Calculations on the second transition state in the aqueous cleavage of the Si-N bond of SiF3-NHSi(CH3)3 (a cluster model of SiCN) by F⁻ (3 further explicit waters, etchant at 1 mol/L, associative path; at this point: Si-O forms) with B3LYP-D4/C-PCM yield a length of the Si–N bond to the leaving group of 1.767 angstrom, an unsigned wavenumber of the imaginary mode of 83 cm^-1, an incipient Si–O bond length of 2.593 angstrom and a forming bond–leaving group bond angle of 85 degrees.

Calculations on the third intermediate in the aqueous cleavage of the Si-N bond of Si(NH2)3-NHBH2 (a cluster model of SiBN) by water (helped by H3PO4) (3 further explicit waters, etchant at 1 mol/L, associative path; at this point: adduct) with B3LYP-D4/C-PCM yield a length of the Si–N bond to the leaving group of 1.745 angstrom, an internuclear separation R(Si–O) of the new bond of 1.636 angstrom and an angle between the newly bound group and the leaving group at the reaction center of 125 degrees.